r2SCAN+rVV10 run on bare (0001) face of beta-Si3N4, F atom (in F3W; bonded to W, and to Si of the surface) of the adsorbed product of the step WF5* → WF4* + F* (earlier: WF6 dissociates at its bond to F), surface coverage 0.67 nm⁻² (remark: the surface is metastable, as it has a lower form; the product may have lower forms) finished: fluorine–tungsten bond length = 2.47 Å, adsorbate–surface F–Si bond length = 1.60 Å, height h above the top non-H atom of the adsorbate-free slab = 1.0 Å